Cs2MgBr2Cl2 (I4/mmm)
functional: r2SCAN+rVV10
shear modulus: 8 GPa
Young's modulus: 20 GPa

Sc₆Ta₃C₆S₂Br (P3̄m1, no. 164)
functional: r²SCAN
shear modulus: 117 GPa
Young's modulus: 283 GPa

FeSc₄V₃O₁₆ (P4̄m2, no. 115)
functional: r2SCAN+U
shear modulus: 51 GPa
Young's modulus: 137 GPa

CaScO2 (R-3m)
functional: r²SCAN
shear modulus: 104 GPa
Young's modulus: 255 GPa

pyrochlore neodymium iridate
functional: r²SCAN
shear modulus: 74 GPa
Young's modulus: 199 GPa

Nb₂Ni₅Cu (Pm, no. 6)
functional: r²SCAN
shear modulus: 82 GPa
Young's modulus: 220 GPa

BeSiO₃ (Cc, no. 9)
functional: r²SCAN
shear modulus: 75 GPa
Young's modulus: 180 GPa

KCuSe (Pnma, no. 62)
functional: r2SCAN+rVV10
shear modulus: 7 GPa
Young's modulus: 18 GPa

MgTaN₂ (I4₁/amd, no. 141)
functional: r2SCAN+rVV10
shear modulus: 196 GPa
Young's modulus: 473 GPa

LiMg₂Al₂VO₈ (Imm2, no. 44)
functional: r2SCAN+U
shear modulus: 63 GPa
Young's modulus: 156 GPa

ThCo₂Sn (Fm3̄m, no. 225)
functional: r²SCAN
shear modulus: 52 GPa
Young's modulus: 138 GPa

ordered La₂Te₁.₅S₁.₅ (Pmc2₁, no. 26)
functional: r2SCAN+rVV10
shear modulus: 30 GPa
Young's modulus: 78 GPa